According to PBE+U, Mn3O4F2 (space group Pnnm) has a cell length a of 4.667 Å, a lattice parameter b of 14.05 Å and a unit cell dimension c of 3.039 Å.
At the DFT-PBE level, trigonal B3NP2 (space group #156) (+0.75% uniaxial strain along [11-20]) shows a cell length a of 3.016 Å, a unit cell dimension c of 15.02 Å, a ρ_calc of 3.026 g/cc, a ⟨d_NN⟩ of 1.776 Å, a d_min(P–first shell) of 1.880 Å and a longest P bond length in the first coordination shell of 1.976 Å.
According to DFT-PBE, PdNi2 (space group P-3m1) has a cell length a of 2.641 Å, a unit cell dimension c of 6.261 Å, a ρ_calc of 9.824 g/cc and a ⟨d_NN⟩ of 2.513 Å.
According to rev-vdW-DF2, WMoS2Te2 (space group P-6m2) has a cell length a of 3.344 Å, a unit cell dimension c of 13.20 Å, a ρ_calc of 7.782 g/cc and a ⟨d_NN⟩ of 2.583 Å.
According to DFT-PBEsol, SiMo4Ge7 (space group Pm) has a cell length a of 6.279 Å, a lattice parameter b of 3.421 Å, a unit cell dimension c of 8.512 Å, a ρ_calc of 8.357 g/cc, a ⟨d_NN⟩ of 2.563 Å and a lattice parameter β (conventional cell) of 90.08 °.
At the DFT-PBEsol level, gray antimony (Sb) (+1.5% biaxial strain in the (0001) plane) shows a cell length a of 4.389 Å, a unit cell dimension c of 10.87 Å, a ρ_calc of 6.691 g/cc, a ⟨d_NN⟩ of 2.951 Å, a d_min(Sb–first shell) of 2.951 Å and a longest Sb bond length in the first coordination shell of 3.298 Å. When unstrained Sb (R-3m) is measured, the density is 6.62 g/cm³ (as-cast). When unstrained Sb (trigonal, R-3m) is measured, a = 4.307, c = 11.273 Å.
At the DFT-PBEsol level, monoclinic Ni2Pt2GeSi3 (space group #6) (-2% uniaxial strain along [100]) shows a cell length a of 5.286 Å, a lattice parameter b of 3.498 Å, a unit cell dimension c of 5.854 Å, a ρ_calc of 10.19 g/cc, a ⟨d_NN⟩ of 2.339 Å and a d_min(Pt–first shell) of 2.368 Å.
At the DFT-PBEsol level, zircon-type scandium phosphate (space group #141) shows a cell length a of 6.585 Å, a unit cell dimension c of 5.787 Å, a ρ_calc of 3.704 g/cc, a ⟨d_NN⟩ of 1.646 Å, a d_min(Sc–first shell) of 2.152 Å and a longest Sc bond length in the first coordination shell of 2.251 Å. In experiments on it, a = 6.578, c = 5.796 Å (tetragonal) and the density is 3.7 g/cm³ (tetragonal).
At the PBE+D3(BJ) level, hexagonal W2NbTaS4Se4 (space group #187) shows a cell length a of 3.290 Å, a unit cell dimension c of 24.65 Å, a ρ_calc of 7.802 g/cc, a ⟨d_NN⟩ of 2.500 Å, a d_min(Se–first shell) of 2.535 Å and a longest Se bond length in the first coordination shell of 2.537 Å.
According to DFT-PBEsol, tetragonal CoPtFe6 (space group #123) has a cell length a of 4.044 Å, a unit cell dimension c of 5.759 Å, a ρ_calc of 10.39 g/cc, a ⟨d_NN⟩ of 2.460 Å, a d_min(Co–first shell) of 2.437 Å and a longest Co bond length in the first coordination shell of 2.437 Å.
At the DFT-PBEsol level, cubic Pt7Ga (space group #225) shows a cell length a of 7.810 Å, a ρ_calc of 20.01 g/cc and a ⟨d_NN⟩ of 2.761 Å.
According to PBE+D3(BJ), monoclinic VHf3S8 (space group #10) has a cell length a of 6.109 Å, a lattice parameter b of 3.521 Å, a unit cell dimension c of 11.37 Å, a ρ_calc of 5.725 g/cc, a ⟨d_NN⟩ of 2.481 Å and a lattice parameter β (conventional cell) of 90.08 °.